Computed values

With PBE0, we obtain for KNa2LaI6 in R3 (under biaxial strain of +1.5% in the (0001) plane) a computed band gap of 5.25 eV.